Calculated properties

At the r2SCAN with HSE06 band edges level, P on the Si site (PSi) in sinoite (disilicon dinitride oxide) (in the growth limit that most favours this defect) shows a formation energy with Fermi level in mid gap of 1.27 eV.

According to r²SCAN, Mn1 Ta4 W1(100) [P4/mmm] (top layer a half layer of Ta$_{2}$Mn, then Ta$_{2}$W) has a tensile surface stress averaged over directions of 2.3 N/m.

According to r²SCAN, the (112) surface of SrPtIn4 [Cmcm] (ending in In over Pt) has a tensile surface stress averaged over directions of 0.7 N/m.

At the HSE level, ordered Mg$_{0.5}$Zn$_{0.5}$SnAs$_{2}$(001) [I$\bar{4}$] (top layer a half layer of As, then ZnSn, from the bulk band edges) shows an ionization energy of 5.40 eV.